{"formula": "Y3Pd2In2", "sg": "#65", "xc": "r²SCAN", "remark": "metallic, and in good metals electrons carry most of the heat", "B/G": 2.37, "speed of longitudinal sound waves [km/s]": 4.04, "transverse elastic wave velocity v_t [km/s]": 2.10, "Debye-averaged speed of sound [km/s]": 2.35, "T_D [K]": 243, "κ_L,min [W/(m·K)]": 0.55}
{"formula": "MnCo3", "sg": "#139", "xc": "r²SCAN", "absorption cross section per unit volume of a small sphere in water from 400 to 700 nm [μm²/μm³]": 16, "absorption cross section per unit volume of a small sphere in water from 700 to 1350 nm [μm²/μm³]": 4.6}
{"formula": "CrPd4Cu", "sg": "#123", "xc": "r²SCAN", "electric field gradient (EFG) V_zz at chromium nuclei [×10²¹ V/m²]": 1.16, "asymmetry parameter of the electric field gradient at Cr": 0.00, "magnitude of the Cr quadrupole coupling constant [MHz]": 4.20, "maximum chromium nuclear quadrupole resonance (NQR) frequency [MHz]": 2.10, "electric field gradient (EFG) V_zz at copper nuclei [×10²¹ V/m²]": -0.92, "asymmetry parameter of the electric field gradient at Cu": 0.00}
{"formula": "SnS", "sg": "#156", "xc": "r2SCAN+rVV10", "electric field gradient (EFG) V_zz at tin nuclei [×10²¹ V/m²]": -14.2, "asymmetry parameter of the electric field gradient at Sn": 0.00, "electric field gradient (EFG) V_zz at sulfur nuclei [×10²¹ V/m²]": -2.38, "asymmetry parameter of the electric field gradient at S": 0.00, "magnitude of the S quadrupole coupling constant [MHz]": 4.00, "maximum sulfur nuclear quadrupole resonance (NQR) frequency [MHz]": 2.00}
{"formula": "AuGaI4", "sg": "#82", "xc": "r2SCAN+rVV10", "ΔE_hull [meV atom⁻¹]": 28, "atomization energy per atom [eV per atom]": 2.45, "density [g/cm3]": 5.77, "DFT+SOC formation energy [eV per atom]": -0.324}
{"formula": "Cu6Ga", "sg": "R-3", "xc": "r²SCAN", "Cu–Cu nearest-neighbor distance [Å]": 2.46, "closest Cu–Ga contact distance [Å]": 2.51}
{"formula": "Li2CeBr6", "sg": "#163", "xc": "r2SCAN+rVV10", "density-of-states mass of conduction electrons [m_0]": 45, "N_C (300 K) [cm^-3]": 7.7e+21, "energy of the next conduction band above the lowest one [eV]": 0.00, "hole mass [m_0]": 3.8, "valence band DOS mass [m_0]": 6.9, "N_V (300 K) [cm^-3]": 4.5e+20}
{"formula": "Cr2Se3", "sg": "#2", "xc": "HSE06", "calculated electronic band gap [eV]": 0.00}
{"formula": "KNa4GeAs3", "sg": "#62", "xc": "r2SCAN+rVV10", "elastic constant C11 [GPa]": 56.3, "elastic constant C12 [GPa]": 13.1, "elastic constant C13 [GPa]": 18.9, "elastic constant C22 [GPa]": 46.3, "elastic constant C23 [GPa]": 15.1, "elastic constant C33 [GPa]": 50.4}
{"formula": "RaBi6O4(PO4)4", "sg": "P-1", "xc": "r²SCAN", "oxygen 2p occupation number per atom": 5.0, "centroid of the occupied O 2p PDOS (E_VBM = 0) [eV]": -2.53}
{"formula": "NaPu(SO4)2", "sg": "#82", "xc": "r2SCAN shifted to the HSE06 gap", "n_∞": 1.70, "high-frequency dielectric constant": 2.90, "real part of the complex refractive index at 589 nm": 1.72, "long-wavelength Δn": 0.013, "optical birefringence at 589 nm": 0.013, "Abbe value": 62}
{"formula": "Rb2MgHgF6", "sg": "Fm-3m", "xc": "r²SCAN", "density-of-states mass of conduction electrons [m_0]": 0.63, "N_C (300 K) [cm^-3]": 1.3e+19, "hole mass [m_0]": 6.2, "valence band DOS mass [m_0]": 21, "N_V (300 K) [cm^-3]": 2.4e+21, "energy separation ΔE to the next valence band [eV]": 0.00}
{"formula": "BaSi7N10", "sg": "Pc", "xc": "r²SCAN", "effective hole mass along a direction 4° from the a axis [m_0]": 1.6, "b-axis hole effective mass [m_0]": 2.2, "effective mass of holes at 4° to the ab-plane normal [m_0]": 19}
{"formula": "Ca3Ir2As3", "sg": "#63", "xc": "r²SCAN", "average atomic basin volume of calcium from Bader analysis [Å^3]": 13.7, "average atomic basin volume of iridium from Bader analysis [Å^3]": 25.6, "average atomic basin volume of arsenic from Bader analysis [Å^3]": 24.6}
{"formula": "Fr2SeF6", "sg": "P-3m1", "xc": "r2SCAN+SOC", "r2SCAN gap with SOC [eV]": 4.47}
{"formula": "NaCa2ScTe4", "sg": "#10", "xc": "r2SCAN+rVV10", "effective mass of electrons [m_0]": 0.53}
{"formula": "Cs2GaNpBr6", "sg": "#12", "xc": "r2SCAN+rVV10", "density-of-states mass of conduction electrons [m_0]": 15, "N_C (300 K) [cm^-3]": 1.5e+21, "splitting between the lowest CB and the next like-spin CB [eV]": 0.01, "E_CBM(opposite spin) − E_CBM [eV]": 0.76, "hole mass [m_0]": 2.4, "valence band DOS mass [m_0]": 1.3}
{"formula": "La2PdPt2", "sg": "Immm", "xc": "r²SCAN", "electric field gradient (EFG) V_zz at lanthanum nuclei [×10²¹ V/m²]": -7.88, "asymmetry parameter of the electric field gradient at La": 0.64, "magnitude of the La quadrupole coupling constant [MHz]": 39.2, "maximum lanthanum nuclear quadrupole resonance (NQR) frequency [MHz]": 8.04, "electric field gradient (EFG) V_zz at palladium nuclei [×10²¹ V/m²]": 16.1, "asymmetry parameter of the electric field gradient at Pd": 0.64}
{"formula": "Ce2TeS2", "sg": "#164", "xc": "r2SCAN+rVV10", "in-plane electron effective mass m*_ab [m_0]": 4.8}
{"formula": "C12H21CuN2Si", "sg": "P-1", "xc": "r2SCAN+rVV10", "formation energy from the elements [eV per atom]": -0.12}
{"formula": "Gd3FeO6", "sg": "Cmc21", "xc": "r2SCAN+U shifted to the HSE06 gap", "refractive index along the a axis at 589 nm": 2.05, "real part of the refractive index for E ∥ b at 589 nm": 2.05, "refractive index n_c at 589 nm": 2.09}
{"formula": "Y2ScNiCu2Al3", "sg": "#38", "xc": "r²SCAN", "yttrium 4d occupation number per atom": 2.3, "E_F-referenced center of mass of the occupied Y 4d partial DOS [eV]": -2.10, "scandium 3d occupation number per atom": 1.8, "E_F-referenced center of mass of the occupied Sc 3d partial DOS [eV]": -1.78, "nickel 3d occupation number per atom": 8.9, "E_F-referenced center of mass of the occupied Ni 3d partial DOS [eV]": -1.98}
{"formula": "Nd2Ti3O8Cl2", "sg": "#60", "xc": "r²SCAN", "average atomic basin volume of neodymium from Bader analysis [Å^3]": 16.6, "average atomic basin volume of titanium from Bader analysis [Å^3]": 7.0, "average atomic basin volume of oxygen from Bader analysis [Å^3]": 13.7, "average atomic basin volume of chlorine from Bader analysis [Å^3]": 25.9}
{"formula": "C7H8ClCuN3O2", "sg": "P-1", "xc": "HSE06", "calculated electronic band gap [eV]": 3.53}